Calculated properties

SrCuO2 in Cmcm, double counting: following, kelvin: 600 / r²SCAN+DMFT at 600 K, paramagnetic / largest long-time local moment (z component, paramagnetic DMFT): 0.80 μ_B / largest DMFT instantaneous local moment m_inst along the spin quantisation axis: 0.92 μ_B